Computed values

PBE+D3(BJ) gives Mo1 Re1 S3 Se1 in Pm an average DOS within approximately ±0.2 eV of the Fermi level of 0.454 states/eV per atom.
PBE gives ε-Au3In(100) surface (slab thickness = 9.4 Å) an average DOS within approximately ±0.2 eV of the Fermi level of 0.402 states/eV per atom.
PBE predicts that the (001) surface of TiB in Pnma (9.1 Å film) has an average DOS within approximately ±0.2 eV of the Fermi level of 0.716 states/eV per atom.
LDA gives an isolated sheet of Mo1 Nb1 S3 Se1 in Cm (2 monolayers) an average DOS within approximately ±0.2 eV of the Fermi level of 0.491 states/eV per atom.
r2SCAN+D3(BJ)-ATM predicts that As1 Nb2 P1 in Imm2 has an average DOS within approximately ±0.2 eV of the Fermi level of 0.157 states/eV per atom and an avg. Fermi velocity vF of 3.309 10⁵ m/s.
PBE+D4 gives the (0001) surface of 4H-Ag in P63/mmc (16.3 Å film) (remark: doubtful: the k-mesh, or the interpolation on it, may be too coarse) an average DOS within approximately ±0.2 eV of the Fermi level of 0.285 states/eV per atom.
PBEsol gives the (111) surface of L12 Fe3Pt in Pm-3m (8.5 Å film) an average DOS within approximately ±0.2 eV of the Fermi level of 1.228 states/eV per atom, a near-EF spin polarization of -57.87 % and a maximum site-projected spin moment of 2.785 μ_B.
revPBE predicts that TiMoN2 in P-3m1 (remark: doubtful) has an average DOS within approximately ±0.2 eV of the Fermi level of 0.273 states/eV per atom and an avg. Fermi velocity vF of 3.442 10⁵ m/s.
PBE gives Nb1 Pd1 Si1(001) surface in Pnma (slab thickness = 11.2 Å) an average DOS within approximately ±0.2 eV of the Fermi level of 0.700 states/eV per atom.
RPBE predicts that C11b Cr2Al(100) surface (slab thickness = 7.3 Å) (remark: doubtful) has an average DOS within approximately ±0.2 eV of the Fermi level of 1.228 states/eV per atom.
WC+SOC predicts that an isolated sheet of S4 Ta1 W1 in Pmma (2 monolayers) has an average DOS within approximately ±0.2 eV of the Fermi level of 0.439 states/eV per atom.
PBEsol gives B1 Co1 Fe1(010) surface in Ima2 (slab thickness = 7.5 Å) an average DOS within approximately ±0.2 eV of the Fermi level of 0.847 states/eV per atom, a near-EF spin polarization of -43.60 % and a maximum site-projected spin moment of 2.567 μ_B.
LDA (VWN) predicts that hcp Co(10-10) surface in P63/mmc (slab thickness = 12.8 Å) has an average DOS within approximately ±0.2 eV of the Fermi level of 0.906 states/eV per atom, a near-EF spin polarization of -61.37 % and a maximum site-projected spin moment of 1.786 μ_B.
revPBE gives Co1 Ir1 Ni1 Si6 in I4mm an average DOS within approximately ±0.2 eV of the Fermi level of 0.278 states/eV per atom.
PBEsol predicts that Bi1 In1(100) surface in P4/nmm (slab thickness = 9.7 Å) (remark: doubtful) has an average DOS within approximately ±0.2 eV of the Fermi level of 0.386 states/eV per atom.
LDA gives Pb1 Si7(11-20) surface in R3m (slab thickness = 3.9 Å) an average DOS within approximately ±0.2 eV of the Fermi level of 0.332 states/eV per atom.